Computed values

At the r2SCAN+rVV10 level, Li₄ZnGa₂SnO₈ (space group P4₃2₁2, #96) shows a shear modulus G of 78 GPa and a modulus of elasticity of 197 GPa.
According to r²SCAN, K₃Co₁₂Sn₂As₃₄ (space group C2/m, #12) has a shear modulus G of 91 GPa and a modulus of elasticity of 217 GPa.